With harmonic phonons (r2SCAN+U, with PBEsol+U's Born charges), we obtain for almandine (Fe3Al2Si3O12) (element: Fe) a single-axis r.m.s. atomic displacement √⟨u²⟩ of Fe at T = 0 K (r2SCAN with Hubbard U) of 0.0461 Å and a single-axis r.m.s. atomic displacement √⟨u²⟩ of Fe at T = 298 K (r2SCAN with Hubbard U) of 0.086 Å. With harmonic phonons (r2SCAN+U, with PBEsol+U's Born charges), we obtain for Fe2SiO4 olivine (element: Fe) a single-axis r.m.s. atomic displacement √⟨u²⟩ of Fe at T = 0 K (r2SCAN with Hubbard U) of 0.0427 Å and a single-axis r.m.s. atomic displacement √⟨u²⟩ of Fe at T = 298 K (r2SCAN with Hubbard U) of 0.078 Å. Calculations on Fe2O3 [C2/c] (element: Fe) with harmonic phonons (r2SCAN+U, with PBEsol+U's Born charges) yield a single-axis r.m.s. atomic displacement √⟨u²⟩ of Fe at T = 0 K (r2SCAN with Hubbard U) of 0.0394 Å and a single-axis r.m.s. atomic displacement √⟨u²⟩ of Fe at T = 298 K (r2SCAN with Hubbard U) of 0.07 Å.